{"compound": "anosovite-type tantalum(V) nitride", "system": "Cr in an interstitial position", "method": "r²SCAN", "nearest-neighbour Cr–N distance, charge state +6 [Å]": 1.70, "nearest-neighbour Cr–N distance, charge state +4 [Å]": 2.00, "nearest-neighbour Cr–N distance, charge state +3 [Å]": 2.04, "nearest-neighbour Cr–N distance, charge state +2 [Å]": 2.14, "nearest-neighbour Cr–N distance, charge state +1 [Å]": 2.06}
{"compound": "the gas-phase dissociative electron attachment e⁻ + Al(Me-amd) → Al + Me-amd⁻", "system": "Me-amd: N,N'-dimethylacetamidinato", "method": "ωB97M-V//ωB97X-D3(BJ)", "remark": "not checked against measurements", "thermodynamic threshold (T = 0 K) [eV]": 2.72}
{"compound": "a-Al2O3 with OH coverage of 7.2 nm⁻²", "system": "surface O atom (bonded to H and 2 Al, and to Hf of the adsorbate; donating an H bond to O; 1.4 Å below the adsorbate-free surface's top heavy atom) beside intact adsorbed HfCl4, areal coverage of 0.90 per square nanometer", "method": "r2SCAN+rVV10", "remark": "one small patch, and a learned potential made the glass; the surface is metastable, as it has a lower form; a bond of the surface opens", "O–H bond length [Å]": 1.00, "distance from O to its nearest bonded Al neighbour [Å]": 1.87, "longest O–Al bond length [Å]": 1.92, "r(O_surf–Hf_ads) [Å]": 2.35, "H···O distance of the donated hydrogen bond [Å]": 1.76}
{"compound": "SiCl3OC(CH3)(CHC(CH3)(O))(ads) → acac(ads) + SiCl3(ads) on CoSi(100) (Co/Si-terminated)", "system": "acac: acetylacetonate", "method": "harmonic transition-state theory on optB88-vdW//rev-vdW-DF2", "remark": "the same calculation in rev-vdW-DF2 missed its lab check on barriers; a lower, chelated state may have been missed; only an estimate, as no saddle converged", "log₁₀ of the forward rate constant kf (s⁻¹) at 200 °C": 5.3, "log₁₀ of the forward rate constant kf (s⁻¹) at 300 °C": 6.7, "log₁₀ of the forward rate constant kf (s⁻¹) at 400 °C": 7.7}
{"compound": "dissociation of adsorbed SiF4 into adsorbed SiF3 and adsorbed F on the Si-terminated (021) surface of C49-TiSi2 (indexed with a < c < b)", "method": "r2SCAN+rVV10//rev-vdW-DF2", "remark": "not checked against measurements", "ΔrE for separately adsorbed species [eV]": -0.52}
{"compound": "bare TiN(100) versus amorphous SiO2 with 4.1 OH per nm²", "system": "initial uptake of tricarbonyl(1,3-cyclohexadiene)ruthenium after the inhibitor butylphosphonic acid (100 Pa; a full layer wherever it stays), precursor at 10 Pa", "method": "transition-state theory on rev-vdW-DF2//r2SCAN+rVV10 (no better than guessing on published processes)", "remark": "this method missed its lab check on sticking probabilities; first steps on ideal surfaces, not a film's selectivity; one patch of a glass that a learned potential made; the slab has a lower form; this approach missed its lab check on selectivity; uptake on SiO2 is rough; uptake on TiN(100) may be too low", "log₁₀ of the uptake selectivity ratio, TiN(100) over SiO2, at 150 °C": -82.7, "log₁₀ of the uptake selectivity ratio, TiN(100) over SiO2, at 250 °C": -67.4, "log₁₀ of the uptake selectivity ratio, TiN(100) over SiO2, at 350 °C": -57.0}
{"compound": "SiMe4 adsorbed on Ru(0001), with a quarter layer of O in hcp hollows (2×2)", "system": "molecular adsorbate, areal density 0.99 nm⁻²", "method": "r2SCAN+rVV10", "q_ads (Bader, net) [e]": 0.08, "Φ(with adsorbate) − Φ(without adsorbate) [eV]": -0.68}
{"compound": "the gas-phase reaction Mg(NHtBu)2 → Mg(NHtBu) + NHtBu", "method": "r2SCAN-D4//PBE0-D3(BJ)", "remark": "not checked against measurements", "bond dissociation enthalpy (BDE) at 298 K [kJ/mol]": 299.3}